Ca₂TeIBr in #160 / r2SCAN+rVV10 / magnetic moment: 0.00 μB per atom